1. BiMnO(PO4) (P-1), at 600 K: r²SCAN+U cubic forces at classical thermal displacements percent of harmonic 20, four phonon percent of heat carrying phonons scattering 16, tunnelling percent of conductivity 27
2. BaMg(SO4)2 (R-3), at 300 K: r2SCAN cubic forces at classical thermal displacements percent of harmonic 12, four phonon percent of heat carrying phonons scattering 12, tunnelling percent of conductivity 10
3. PtIn6Ge2O9 (Fm-3m, No. 225), at 300 K: r2SCAN cubic forces at classical thermal displacements percent of harmonic 15, four phonon percent of heat carrying phonons scattering 19, tunnelling percent of conductivity 21
4. Mg2ZnO3 (Cmc21, No. 36), at 300 K: r2SCAN cubic forces at classical thermal displacements percent of harmonic 19, four phonon percent of heat carrying phonons scattering 5, tunnelling percent of conductivity 1
5. Ga8As7P (F-43m, No. 216), at 600 K: r2SCAN cubic forces at classical thermal displacements percent of harmonic 22, four phonon percent of heat carrying phonons scattering 15
6. orthorhombic dysprosium orthoaluminate, at 600 K: r2SCAN cubic forces at classical thermal displacements percent of harmonic 17, four phonon percent of heat carrying phonons scattering 9, tunnelling percent of conductivity 16
7. Ba3Fe2TeO9 (P63mc), at 600 K: r²SCAN+U cubic forces at classical thermal displacements percent of harmonic 22, four phonon percent of heat carrying phonons scattering 17, tunnelling percent of conductivity 36
8. nickel(II) metaphosphate (C2/c, No. 15), at 600 K: r²SCAN+U cubic forces at classical thermal displacements percent of harmonic 18, four phonon percent of heat carrying phonons scattering 32, tunnelling percent of conductivity 43
9. BiMgO2F (P4mm, No. 99), at 300 K: r²SCAN+rVV10 cubic forces at classical thermal displacements percent of harmonic 15, four phonon percent of heat carrying phonons scattering 14, tunnelling percent of conductivity 3
10. BiMgCo3O8 (R-3m, No. 166), at 300 K: r²SCAN+U cubic forces at classical thermal displacements percent of harmonic 13, four phonon percent of heat carrying phonons scattering 3, tunnelling percent of conductivity 1
11. LiSiBO4 (I-4, No. 82), at 300 K: r2SCAN cubic forces at classical thermal displacements percent of harmonic 12, four phonon percent of heat carrying phonons scattering 6, tunnelling percent of conductivity 1
12. W3MoS8 (P-6m2, No. 187), at 600 K: r²SCAN+rVV10 cubic forces at classical thermal displacements percent of harmonic 17, four phonon percent of heat carrying phonons scattering 9, tunnelling percent of conductivity 0.00